NbV2S6 (space group P-31m)
functional: LDA
total magnetic moment per atom: 0.11 μB/atom

Al₄MoTi (space group Imma)
functional: HSE12
total magnetic moment per atom: 0.10 μB/atom

erbium oxyselenide (space group P3̄m1)
functional: HISS
total magnetic moment per atom: 1.20 μB/atom

CoIr₄, film with its surfaces parallel to the (0001) planes, ~11 Å thick ({111} of the parent cubic lattice), outermost Ir replaced by Ru
functional: MS1
total magnetic moment per atom: 0.35 μB/atom